{"formula": "Si(100)-(2×1) with the dangling bond of every dimer atom saturated by one H", "case": "C atom (in C7H10Ru; bonded to 2 H and 2 C) of the adsorbed product of the step Si-H* + Ru(EtCp)(dmpd) → Si-Ru(EtCp)* + Hdmpd (dmpd = 2,4-dimethylpentadienyl), coverage 0.85 per nm²", "xc": "PBEsol ΔSCF on r2SCAN+rVV10 geometries", "remark": "its lab check passed, but had no case like this; the product may have lower forms", "core-level C 1s binding energy (from the vacuum level of the adsorbate-free surface, calibrated to one measured line) [eV]": 290.16}
{"formula": "hydroxylated monoclinic HfO2(-111), with 2.3 terminal OH and 2.3 bridging OH per nm²", "case": "C atom (in C8H13HfO; bonded to 3 H and C) of the adsorbed product of the step O-H* + Hf(MeCp)2Me(OMe) → O-Hf(MeCp)Me(OMe)* + MeCpH, coverage 0.76 per nm²", "xc": "HSE06 ΔSCF on r2SCAN+rVV10 geometries", "remark": "its lab check passed, but had no case like this; the product may have lower forms", "core-level C 1s binding energy (from the vacuum level of the adsorbate-free surface, calibrated to one measured line) [eV]": 290.20}